Crystal & Space group & Functional & Result \\
\hline
Pt4GaSn & P4/mmm & DFT (PBEsol) & shear modulus (Hill average) 37.63 GPa; Young's modulus (Hill average) 105.5 GPa; elastic constant C11 214.7 GPa; elastic constant C12 195.7 GPa; elastic constant C13 157.9 GPa; elastic constant C33 193.5 GPa \\
GaPOSe2S & P1 & MACE-MPA-0 (machine-learned potential) & shear modulus (Hill average) 13.74 GPa; Young's modulus (Hill average) 34.15 GPa; highest zone-centre vibration of the computed cell 906.4 cm⁻¹; energy of mixing from GaPOS3 and GaPOSe3 in the P1 structure 3.549 meV/atom; Poisson's ratio (Hill average) 0.243; longitudinal speed of sound in a polycrystal 3.407 km/s \\
Li2BaCaAs2 & P-3m1 & MACE-MPA-0 (machine-learned potential) & shear modulus (Hill average) 26.95 GPa; Young's modulus (Hill average) 66.35 GPa; elastic constant C11 86.23 GPa; elastic constant C12 19.82 GPa; elastic constant C13 27.43 GPa; elastic constant C33 53.98 GPa \\
LiBa2CuO4 & P4/mmm & HSEsol & shear modulus (Hill average) 37.93 GPa; Young's modulus (Hill average) 100.6 GPa; elastic constant C11 203.3 GPa; elastic constant C12 25.97 GPa; elastic constant C13 56.17 GPa; elastic constant C33 184.3 GPa \\